Computed values

formula; symmetry; functional; remark; ΔH_mix relative to Pt3Ga (Pm-3m) and Pd3Ga (Pm-3m) [meV atom⁻¹]
Pd5PtGa2; I4/mmm; WC; doubtful: it includes the strain energy of another functional's geometry; -3.143